Calculated properties

crystal  symmetry  case  method  remark  result
monoclinic hafnium(IV) oxide  -  N–vacancy complex (N_O–V_O), 3-fold Hf-coordinated O site (mean distance 2.08 Å) and 3-fold Hf-coordinated O site (mean distance 2.08 Å), total magnetic moment 1 μB for q = +2 and 0 μB for q = +1, metastable configuration for q = +1  r2SCAN  one charge is never the lowest (negative U); the host also self-traps holes; from an extrapolated curve; such barriers missed their lab check, and real ones can be far lower  classical capture barrier from the configuration-coordinate curves (hole capture at charge +1) 0.00 eV
individual N atom on the (110) surface of Ir  -  -  transition-state theory on RPBE with PBEsol's prefactor  the same calculation in r2SCAN+rVV10 missed its lab check on barriers  rate per path of hopping in the second easiest direction (25 °C) 4.6e-10 s⁻¹; rate per path of hopping in the second easiest direction (100 °C) 1.4e-05 s⁻¹; rate per path of hopping in the second easiest direction (250 °C) 1.9 s⁻¹; rate per path of hopping in the second easiest direction (400 °C) 1300 s⁻¹
amorphous In-Ga oxide (In:Ga = 1:5)  -  O atom (bonded to 3 Ga; 2.66 Å from the defect) at an O vacancy holding one H (charge -1; as H on metal; the missing O was bonded to 1 In and 2 Ga; nearest metals Ga at 1.6 Å, Ga at 2.0 Å, In at 2.2 Å, Ga at 3.3 Å and Ga at 3.3 Å)  r2SCAN  not checked against measurements; a learned potential made the glass; metals trap two of the electrons, and in HSE06 such forms are almost never as stable as charge +1; without the cell's charged background, about 0.2 eV higher per unit of positive charge; with the core hole its sign may differ  initial-state O 1s binding-energy shift (relative to its element's mean in the defect-free film) 0.13 eV; initial-state O 1s binding-energy shift (relative to the same atom without the defect) -0.17 eV
the aqueous cleavage of the Al-N bond of [Al(OH)3-NH2]⁻ (a cluster model of AlN in an alkali) by HF  -  3 further explicit waters, etchant at 1 mol/L, a path on which the metal first binds the new group  B3LYP-D4/C-PCM  this method missed its lab check; the metal has fewer neighbors than in many solids, so may react far more easily than its film; the metal may hold too few waters; ωB97M-V's barriers on metals are below measured ones  Gibbs energy rise at 25 °C (between the two points that set ωB97M-V's barrier) 13.7 kJ/mol
splitting of surface-bound Si₂H₆ into adsorbed SiH₃SiH₂ and one hydrogen adatom on the silicon-terminated (112) face of tetragonal MoSi₂ precovered with 4.8 chlorine atoms per square nanometer  -  supercell area of 1.24 nm²  harmonic transition-state theory on rev-vdW-DF2  this method missed its lab check on clean surfaces' barriers; the surface itself rearranges; the layer rearranges into a higher form than its reference, and a lower one may exist; only an estimate, as no saddle converged  log10 of the forward rate constant in s⁻¹ (200 °C) 8.5; log10 of the forward rate constant in s⁻¹ (300 °C) 9.1; log10 of the forward rate constant in s⁻¹ (400 °C) 9.4; log10 of the backward rate constant in s⁻¹ (300 °C, per site at unit coverages) 5.7
monoclinic zirconium(IV) oxide  -  Sc–H complex (Sc_Zr–Hᵢ), ground-state configuration in each charge state  r2SCAN  not checked against measurements  lowest principal value of the elastic dipole (positive if it expands the crystal) (charge 0) -3.1 eV; middle principal value of the elastic dipole (positive if it expands the crystal) (charge 0) -1.3 eV; highest principal value of the elastic dipole (positive if it expands the crystal) (charge 0) 2.1 eV
β-Si3N4(0001) with 6.0 NH2 and 6.0 NH per nm²  -  reaction N-H* + SiH3(NsBu2) → N-SiH3* + HNsBu2 (first ligand exchange; NsBu2 = di-sec-butylamido), 1.50 nm² cell  HSE06-D3(BJ)//r2SCAN+rVV10  r2SCAN+rVV10 missed its lab check on barriers  activation barrier (from the adsorbed state) 1.37 eV; transition-state energy (relative to the separated reactants) 0.68 eV; reverse barrier (from the adsorbed products) 1.44 eV; overall barrier (largest rise from any state to a later one, desorption included) 1.37 eV
first transition state in the aqueous oxidation of the Ge-Si bond of Ge(SiH3)3-SiH3 (a cluster model of SiGe) by H2O2 with NH3  -  3 further explicit waters, etchant at 1 mol/L, its parts already together, multistep oxidation; at this point: Si-O forms  B3LYP-D4/C-PCM  -  Ge-Si distance (bond to the leaving group) 2.389 Å; magnitude of the imaginary frequency 61 cm-1
non-crystalline In-Ga oxide of metal composition In:Ga = 1:1  -  O atom (neighbours Ga at 1.94 Å (which has 4 O), Ga at 1.97 Å (5 O), In at 2.04 Å (4 O)), defect-free, melt-quenched sample 7, broadened by 1 eV, energy scale aligned to the experimental peak of ZnO  r2SCAN with a full core hole  such values missed their lab check; a learned potential made the glass  onset of the O K-edge absorption (where the cross-section reaches 0.25 Mb) 530.77 eV; centroid of the O K-edge absorption (over 528 to 548 eV) 538.77 eV; peak energy of the O K-edge absorption (1st of 3 peaks) 534.7 eV; peak energy of the O K-edge absorption (2nd of 3 peaks) 537.6 eV; peak energy of the O K-edge absorption (3rd of 3 peaks) 541.1 eV
V_O+H complex in a-InWO with In:W = 14:1  -  -  r2SCAN  a learned potential made the glass; not checked against measurements; only 4 of 12 sites gave a value; in r2SCAN it would probably ionise first at some sites  standard deviation over sites of the lowest single-hop barrier (charge +1, the O about the H rearrange) 0.15 eV
wurtzite gallium mononitride  No. 186  Al–Be complex (Al_Ga–Beᵢ), charge +2, Cs symmetry, atom: the defect's Al, with 4 N and 1 Be as neighbours  r2SCAN  further local modes may be missing  on-site force constant (stiffest axis, with all other atoms held) 28.7 eV/Å²; on-site force constant (middle axis, with all other atoms held) 24.0 eV/Å²; on-site force constant (softest axis, with all other atoms held) 13.6 eV/Å²
aqueous cleavage of the Si-P bond of SiH2(OH)-PH2 (a cluster model of phosphorus-doped silicon) by water (helped by H3PO4)  -  with 3 extra explicit water molecules and 1 M etchant, via an associative route  LC-ωPBE-D3(BJ)/SMD//B3LYP-D4  this method missed its lab check; the change with temperature is unreliable  log10 of the Eyring rate per bond in s⁻¹ (80 °C, 1 mol/L of etchant) 1.6; log10 of the Eyring rate per bond in s⁻¹ (160 °C, 1 mol/L of etchant) 1.9
orthorhombic MgZnO₂ (Pmc2₁) doped with W at 3.12% of the Mg sites, i.e. 6.6×10²⁰ W per cm³  -  ordered alloy, periodic neutral dopants, undoped r2SCAN lattice parameters, site sym. m, w/o SOC  TASK on r2SCAN geometries  not checked against measurements; another form is close in energy, and other methods may prefer it; one dopant per cell can't show mixed charge states  number of free electrons per dopant 1
reaction Rh(Me-amd)(CO)2* + O* → Rh(CO)2* + CH3NC(CH3)(O)NCH3* on Rh(111) precovered with 10.2 O per nm²  -  1.57 nm² cell, Me-amd: N,N'-dimethylacetamidinate  optB88-vdW//rev-vdW-DF2  the same calculation in rev-vdW-DF2 missed its lab check on clean surfaces' barriers; the barrier may be too high, as the path starts above the reactants' lowest state; DFT didn't follow the whole path; the clean surface's cell may differ in width; the clean surface's value is doubtful  energy of the transition state less that on the clean surface, both relative to the gas 5.33 eV
Ru(0001) surface with a monolayer of hydrogen adsorbed at fcc hollow sites  -  C atom (bonded to 2 H, O and C; one of 3 alike) of intact adsorbed (3-aminopropyl)triethoxysilane, areal coverage of 0.63 per square nanometer  r2SCAN on r2SCAN+rVV10 geometries  at best metastable, as a reacted form is lower  Bader charge of C (ground state) 0.52 e; Bader charge of C (with the core hole, counting its charge) -0.57 e; adsorbate's gain of Bader electrons with the core hole (which overstates the charge transfer) 0.21; range of the initial-state C 1s shifts over the like atoms (highest less lowest) 0.14 eV
diamond cubic elemental silicon  -  Bi–Pt complex (Bi_Si–Pt_Si), in the q = +1 charge state  r2SCAN  such values missed their lab check; the ground state's spin is unsure; one k-point can split like atoms by about 0.3 eV; the frozen core may make Si's shifts 10 to 20% too large  initial-state Si 2p binding-energy shift from the perfect crystal (mean over 2 atoms 4.8 Å from the defect's centre) 0.18 eV; initial-state Si 2p binding-energy shift from the perfect crystal (one atom 5.0 Å from the defect's centre) 0.20 eV